compound, space group, case, method, harmonic average of the effective mass of holes over crystal directions [m₀]
ordered MoS1.5Te0.5, P3m1, "-4.5% (0001) biaxial strain, out-of-plane dimension fixed", vdW-DF2, 0.878